crystal  functional  log10 k_f(200 °C) in s⁻¹  log10 k_f(300 °C) in s⁻¹  log10 k_f(400 °C) in s⁻¹  log10 of the reverse reaction rate per site in s⁻¹ at unit coverages and 300 °C  log10 γ at 300 °C, γ = reaction probability per gas-surface collision
conversion of the ring species cyclo[CH2CH2CH2CHCH]* to cyclo[CH2CH2CHCHCH]* with release of H* onto Al/Ru-terminated RuAl(110)  harmonic transition-state theory on RPBE//rev-vdW-DF2  9.4  10.0  10.5  8.0  -5.2